cubic AlRh [Pm-3m, no. 221], suspended (110)-oriented film, 0.63 nm in thickness,, 3-atomic-layer slab, ordered Cl adsorption on the top side at a coverage of 8 × 10¹⁴ atoms/cm², conduction along [001] at 300 K by DFT-r2SCAN (remark: not checked against measurements; the adsorbed atoms are so close that they probably repel and overlap) → ballistic conductance normalised to width 5.64 G₀/nm, ballistic conductance per unit cross-sectional area 0.692 ×10¹⁵ S/m², specific ballistic conductance (G/A) divided by its bulk value 1.48, conductivity relative to bulk at the same constant relaxation time 1.18, ballistic conductance relative to the clean film along the same crystal direction 0.833
cubic AlRu [Pm-3m, no. 221], suspended (110)-oriented film, 1.9 nm in thickness,, 9 atomic layers thick, [1-10] transport direction, T = 300 K by DFT-r2SCAN (remark: not checked against measurements; magnetic here, unlike the bulk, perhaps spuriously; functionals differ widely on its moments) → ballistic conductance normalised to width 22.7 G₀/nm, ballistic conductance per unit cross-sectional area 0.927 ×10¹⁵ S/m², specific ballistic conductance (G/A) divided by its bulk value 0.681, conductivity relative to bulk at the same constant relaxation time 0.551, majority-spin fraction of the ballistic conductance 46 %
Al3Ti [I4/mmm], free-standing 1.14 nm thick (112) film, D022 structure, 5 atomic layers, 300 K, current along [1-10] by DFT-r2SCAN (remark: not checked against measurements; magnetic here, unlike the bulk, perhaps spuriously; functionals differ widely on its moments) → width-normalized ballistic conductance at ΔEF = -0.2 eV 5.90 G₀/nm, width-normalized ballistic conductance at ΔEF = -0.1 eV 5.52 G₀/nm, width-normalized ballistic conductance at ΔEF = +0.1 eV 4.74 G₀/nm, width-normalized ballistic conductance at ΔEF = +0.2 eV 5.04 G₀/nm
cubic CoSi2 [Fm-3m, no. 225], suspended (100)-oriented film, 0.71 nm in thickness,, 5 atomic planes, both outermost planes Si, [001] transport at 300 K by PBEsol on rescaled r²SCAN geometries (remark: not checked against measurements) → width-normalized ballistic conductance at ΔEF = -0.2 eV 8.92 G₀/nm, width-normalized ballistic conductance at ΔEF = -0.1 eV 8.13 G₀/nm, width-normalized ballistic conductance at ΔEF = +0.1 eV 7.19 G₀/nm, width-normalized ballistic conductance at ΔEF = +0.2 eV 7.54 G₀/nm
CuAl2 [I4/mcm], free-standing 1.84 nm thick (110) film, 17 atomic layers, both faces Al-terminated and cut 1.35 Å above the next Al layer, with 4.9 O atoms/nm² adsorbed in an ordered layer on the top face, 300 K, current along [1-1-1] by DFT-r2SCAN (remark: not checked against measurements) → width-normalized ballistic conductance at ΔEF = -0.2 eV 13.7 G₀/nm, width-normalized ballistic conductance at ΔEF = -0.1 eV 13.4 G₀/nm, width-normalized ballistic conductance at ΔEF = +0.1 eV 13.6 G₀/nm, width-normalized ballistic conductance at ΔEF = +0.2 eV 13.8 G₀/nm
cubic Rh [Fm-3m, no. 225], suspended (111)-oriented film, 1.76 nm in thickness,, 8-atomic-layer slab, ordered O adsorption on the top side at a coverage of 8 × 10¹⁴ atoms/cm², conduction along [10-1] at 300 K by PBEsol on rescaled r²SCAN geometries (remark: not checked against measurements; functionals differ widely on its moments) → width-normalized ballistic conductance at ΔEF = -0.2 eV 36.8 G₀/nm, width-normalized ballistic conductance at ΔEF = -0.1 eV 35.9 G₀/nm, width-normalized ballistic conductance at ΔEF = +0.1 eV 34.0 G₀/nm, width-normalized ballistic conductance at ΔEF = +0.2 eV 32.8 G₀/nm
cubic Pt [Fm-3m, no. 225], suspended (111)-oriented film, 1.36 nm in thickness,, 6 atomic layers thick, [1-21] transport direction, T = 300 K by r²SCAN on rescaled PBEsol geometries (remark: not checked against measurements) → ballistic conductance normalised to width 30.3 G₀/nm, ballistic conductance per unit cross-sectional area 1.72 ×10¹⁵ S/m², specific ballistic conductance (G/A) divided by its bulk value 0.835, conductivity relative to bulk at the same constant relaxation time 0.753
cubic CoSi [P213, no. 198], suspended (100)-oriented film, 0.44 nm in thickness,, at 300 K, transport along the less conducting in-plane <100> axis, 8 atomic layers thick, two Co/Si surfaces each cut 0.87 Å above the adjacent Co/Si layer by DFT-r2SCAN (remark: not checked against measurements; the relaxation wasn't fully converged; magnetic here, unlike the bulk, perhaps spuriously; functionals differ widely on its moments) → width-normalized ballistic conductance at ΔEF = -0.2 eV 2.38 G₀/nm, width-normalized ballistic conductance at ΔEF = -0.1 eV 2.39 G₀/nm, width-normalized ballistic conductance at ΔEF = +0.1 eV 2.07 G₀/nm, width-normalized ballistic conductance at ΔEF = +0.2 eV 2.22 G₀/nm
TiSi [Pnma], free-standing 0.75 nm thick (001) film, 12 atomic layers, both faces Si/Ti-terminated and cut 1.13 Å above the next Si/Ti layer, 300 K, current along [100] by RPBE on rescaled r²SCAN geometries (remark: not checked against measurements; very sensitive to the Fermi level) → width-normalized ballistic conductance at ΔEF = -0.2 eV 2.81 G₀/nm, width-normalized ballistic conductance at ΔEF = -0.1 eV 3.48 G₀/nm, width-normalized ballistic conductance at ΔEF = +0.1 eV 1.96 G₀/nm, width-normalized ballistic conductance at ΔEF = +0.2 eV 2.79 G₀/nm
orthorhombic TiSi2 [Fddd, no. 70], suspended (001)-oriented film, 1.07 nm in thickness,, axes a, b, c in increasing length, film of 5 atomic layers with an ordered F adsorbate layer of 5.1 atoms per nm² on top, conduction along [1-10] at 300 K by PBEsol on rescaled r²SCAN geometries (remark: not checked against measurements) → ballistic conductance normalised to width 4.41 G₀/nm, ballistic conductance per unit cross-sectional area 0.322 ×10¹⁵ S/m², specific ballistic conductance (G/A) divided by its bulk value 0.516, conductivity relative to bulk at the same constant relaxation time 0.336
cubic Ag [Fm-3m, no. 225], suspended (110)-oriented film, 1.74 nm in thickness,, 12 atomic layers thick, [1-10] transport direction, T = 300 K by RPBE on rescaled r²SCAN geometries (remark: not checked against measurements) → width-normalized ballistic conductance at ΔEF = -0.2 eV 19.4 G₀/nm, width-normalized ballistic conductance at ΔEF = -0.1 eV 19.6 G₀/nm, width-normalized ballistic conductance at ΔEF = +0.1 eV 20.3 G₀/nm, width-normalized ballistic conductance at ΔEF = +0.2 eV 20.4 G₀/nm
Ta [Im-3m], free-standing 1.17 nm thick (110) film, 5 atomic layers, with 6.5 Cl atoms/nm² adsorbed in an ordered layer on the top face, 300 K, current along [001] by PBEsol on rescaled r²SCAN geometries (remark: not checked against measurements) → ballistic conductance normalised to width 21.7 G₀/nm, ballistic conductance per unit cross-sectional area 1.45 ×10¹⁵ S/m², specific ballistic conductance (G/A) divided by its bulk value 0.782, conductivity relative to bulk at the same constant relaxation time 0.650, ballistic conductance relative to the clean film along the same crystal direction 0.863
cubic AlNi [Pm-3m, no. 221], suspended (111)-oriented film, 0.74 nm in thickness,, conduction along [1-21] at 300 K, ordered array of 7.1 nitrogen adatoms per nm² on the upper face of 9 atomic layers ending in aluminum on both sides by DFT-r2SCAN (remark: not checked against measurements) → ballistic conductance normalised to width 6.51 G₀/nm, ballistic conductance per unit cross-sectional area 0.678 ×10¹⁵ S/m², specific ballistic conductance (G/A) divided by its bulk value 0.648, conductivity relative to bulk at the same constant relaxation time 0.387, ballistic conductance relative to the clean film along the same crystal direction 0.717
Os [P63/mmc], free-standing 1.78 nm thick (11-20) film, 13 atomic layers, 300 K, current along [0001] by PBEsol + non-self-consistent spin-orbit coupling on rescaled r²SCAN geometries (remark: not checked against measurements; the relaxation wasn't fully converged; functionals differ widely on its moments) → width-normalized ballistic conductance at ΔEF = -0.2 eV 17.5 G₀/nm, width-normalized ballistic conductance at ΔEF = -0.1 eV 17.7 G₀/nm, width-normalized ballistic conductance at ΔEF = +0.1 eV 17.9 G₀/nm, width-normalized ballistic conductance at ΔEF = +0.2 eV 17.7 G₀/nm
cubic AlCo [Pm-3m, no. 221], suspended (110)-oriented film, 1.8 nm in thickness,, 9 atomic layers thick, [1-10] transport direction, T = 300 K by r²SCAN on rescaled PBEsol geometries (remark: not checked against measurements) → ballistic conductance normalised to width 7.67 G₀/nm, ballistic conductance per unit cross-sectional area 0.331 ×10¹⁵ S/m², specific ballistic conductance (G/A) divided by its bulk value 0.873, conductivity relative to bulk at the same constant relaxation time 0.693
cubic W [Im-3m, no. 229], suspended (100)-oriented film, 0.48 nm in thickness,, 3 atomic layers thick, [001] transport direction, T = 300 K by RPBE on rescaled r²SCAN geometries (remark: not checked against measurements; functionals differ widely on its moments) → width-normalized ballistic conductance at ΔEF = -0.2 eV 9.18 G₀/nm, width-normalized ballistic conductance at ΔEF = -0.1 eV 10.5 G₀/nm, width-normalized ballistic conductance at ΔEF = +0.1 eV 11.3 G₀/nm, width-normalized ballistic conductance at ΔEF = +0.2 eV 11.5 G₀/nm